CoSnO₂ (space group P6₃/mmc) was studied in HSE06, where its near-Fermi-level density of states (DOS, window half-width ≈ 0.2 eV) equals 0.092 states/eV per atom.
Within HSEsol+SOC, TiMo₂VSi₄ (space group Pmm2) is found to have a calculated E_g of 0.00 eV.